DFT results

We ran r²SCAN on a Cu$_{2}$AuSn(101) slab (Pmmn) and found that its surface energy is 0.83 J/m2.